DFT results

TiVO3 (R32, no. 155); r2SCAN+U; computed optical absorption edge minus bandgap: 0.20 eV; Δn(589 nm): 0.550; refractive index n (λ = 589 nm): 0.91